| compound | space group | system | theory | remark | isotropic ²⁹Si hyperfine parameter A_iso [MHz] | ²⁹Si dipolar hyperfine coupling T (A∥ = a_iso + 2T) [MHz] |
|---|---|---|---|---|---|---|
| silicon | - | substitutional Cr impurity, charge -1, spin 3/2, about C3v symmetry, nucleus: Si with 3 Si at 2.32 to 2.36 Å and 1 Cr at 2.43 Å, 2.43 Å from the atom with the most spin, mean of 3 alike | PBEsol on HSE06 geometries | the isotropic part lacks core polarization | 40.1 | 2.96 |
| 4H-silicon carbide | - | native C interstitial next to B on the Si site, 4H polytype, charge 0, spin 1/2, on the hexagonal site of Si, about Cs symmetry, nucleus: Si with 4 C at 1.87 to 1.94 Å, 2.94 Å from the atom with the most spin, mean of 2 alike | HSE | the isotropic part lacks core polarization | -85.1 | -5.62 |
| β-silicon nitride | - | N vacancy defect next to P on the Si site, charge +1, spin 1/2, on the N site with 3 Si at a mean 1.74 Å, about C1 symmetry, nucleus: Si with 3 N at 1.72 to 1.75 Å, 3.1 Å from the atom with the most spin | DD-PBE0 on HSE06 geometries | this charge is never the stable one; the isotropic part lacks core polarization | -130 | -13.9 |
| alpha-quartz silica | P3221 | native O interstitial next to C on the Si site, charge +1, spin 1/2, about C1 symmetry, nucleus: Si with 4 O at 1.60 to 1.61 Å, 3.51 Å from the atom with the most spin | DD-PBE0 on HSE06 geometries | the isotropic part lacks core polarization | 0.27 | -0.34 |
| hafnon (hafnium silicate) | - | N on the O site, charge +3, spin 1, about C1 symmetry, nucleus: Si with 4 O at 1.58 to 1.77 Å, 2.4 Å from the atom with the most spin | r2SCAN on HSE06 geometries | this charge is never the stable one; a lower, rearranged state exists; the isotropic part lacks core polarization | -22.4 | -2.34 |
| disilicon dinitride oxide | Cmc21 | O vacancy defect next to a N-on-O antisite, charge +2, spin 1/2, about Cs symmetry, nucleus: Si with 1 O at 1.61 Å and 3 N at 1.70 to 1.75 Å, 4.18 Å from the atom with the most spin, mean of 2 alike | HSE | the isotropic part lacks core polarization | -3.59 | -0.62 |
| zinc-blende Si0.5Ge0.5 | - | Si vacancy defect next to a Ge vacancy defect, an ordered alloy, charge -2, spin 1, about Cs symmetry, nucleus: Si with 4 Ge at 2.40 to 2.42 Å, 8.06 Å from the atom with the most spin, mean of 2 alike | r2SCAN on HSE06 geometries | the isotropic part lacks core polarization | -7.75 | -1.10 |